r2SCAN, from the optical spectrum gives HfTi3C4 (space group Cmmm) a plasma energy of the free electrons of 3.71 eV.
TASK gives zinc-blende GaAs (space group F-43m) a calculated excess of the least direct gap over the band gap in TASK of 0.00 eV.
r2SCAN+rVV10 gives Nd4HgTe3 (space group Cmmm) a density of 7.62 g/cm³, an energy above competing phases of 8 meV/atom and a states at Fermi level of 0.36 per eV per atom.
HSE gives Ca2AlPN4 (space group P21/m) a calculated band gap of 2.97 eV.
HSE gives NaBiPd2F8 (space group I422) a calculated band gap of 3.18 eV.
r2SCAN+rVV10 gives KAgGeF6 (space group P312) a volume of 16.1 Å³/atom.
r²SCAN gives Zn2VN3 (space group Cmc21) a density of 5.40 g/cm³, an energy above competing phases of -125 meV/atom and a cohesive energy of 4.26 eV/atom.
r2SCAN, from the Fermi surface gives Ti3Bi2 (space group P4/nmm) a mean plasma frequency of 2.17 eV.
r²SCAN gives Sc3SiSe2 (space group Immm) (spin-orbit: if heavy) a logarithmic mean energy of the phonons that couple of 22.7 meV and a product of λ and the phonons' mean square energy in r2SCAN, with any correction for spin-orbit coupling of 150 meV².
r²SCAN predicts that the (11-21) surface plane of DyPdZn (space group P-62m) has a surface energy of 1.19 J/m2.
r²SCAN gives CaCu5-type LaNi5 a largest atomic moment of 0.49 μB, a magnetisation of 0.25 T, a size of the spin polarisation at Fermi level of 56 % and a lead of parallel spins over the best other order of 25 meV per magnetic atom.
r²SCAN predicts that KPdP (space group P21/c) has an energy of formation of -0.58 eV/atom.
r2SCAN+rVV10, for the best-conducting or the mean polarisation predicts that Zr3Ti2Ge3 (space group P63/mcm) (remark: above a zero of ε1 at 1.01 eV that is too damped to count) has an energy of the lowest plasmon for the best-conducting or the mean polarisation of 17.82 eV.
r2SCAN+rVV10 gives the (001) surface plane of BiZrO4 (space group P-1) a surface energy of 1.11 J/m2.
r²SCAN predicts that Cs2NaTmCl6 (space group Fm-3m) has a highest zone-centre line's slope with pressure of 13.27 cm⁻¹ per GPa, a highest zone-centre line's Grüneisen parameter of 1.01, a slope with pressure of the highest Raman-active line of 13.27 cm⁻¹ per GPa, a least Grüneisen parameter of a zone-centre line above 50 cm⁻¹ of 0.33, a bulk modulus under hydrostatic pressure of 22 GPa and a highest vibration at Γ, without the longitudinal shift of 291 cm⁻¹.
Measurements on Al2O3 (R-3c) find a thermal conductivity of 40 W/(m K) (sapphire, single crystal, along c, 298 K). HSE gives sapphire (Al2O3) (temperature: 300) a lattice thermal conductivity along c at 300 K by the Boltzmann equation in HSE06 of 38.11 W/(m K).